Calculated properties

* c-elemental silicon, Ge(Si)-C(i), charge -1, Cs symmetry, local vibrational mode: the highest of 2: r2SCAN meta-GGA ω_harm 999 1/cm, vibrational wavenumber in the harmonic approximation using a cell with 64 sites and a single k point 1018 1/cm, harmonic frequency with ¹³C substituted for ¹²C at the defect C atom 967 1/cm
* a-SiO2 surface at a coverage of 4.1 OH/nm², band of the O-H stretch of hydrogen-bonded OH bonded to Si (the 3rd highest in wavenumber of 3 such; one mode per cell) at the reacting site after the step O-H* + Hf(NEtMe)4 → O-Hf(NEtMe)3* + HNEtMe, 1.5 nm² surface cell: rev-vdW-DF2 (remark: such values missed their lab check in r2SCAN+rVV10; one small patch, and a learned potential made the glass; the product may have lower forms) harmonic vibrational wavenumber ν̃ 2168 1/cm